Computed values

| Formula | Space group | System | Functional | Result |
|---|---|---|---|---|
| tetragonal Al₈Ag₂Ni₃Rh₃ | #123 | - | HSEsol | near-Fermi-level density of states (DOS, window half-width ≈ 0.4 eV) 0.279 states/eV per atom |
| trigonal Bi₂MnBa₃O₉ | #164 | - | DFT-r2SCAN | near-Fermi-level density of states (DOS, window half-width ≈ 0.4 eV) 0.089 states/eV per atom; spin polarization P close to the Fermi level 7.57 %; largest local spin magnetic moment μ_spin 2.893 μB |
| TlSe-type GaInSe₂ | #140 | initialized in the I4cm phase | SCAN | near-Fermi-level density of states (DOS, window half-width ≈ 0.4 eV) 0.138 states/eV per atom |
| VWMoPd | P4mm | P4mm order with 43% unlike pairs | DFT-HSE06 | near-Fermi-level density of states (DOS, window half-width ≈ 0.4 eV) 0.492 states/eV per atom |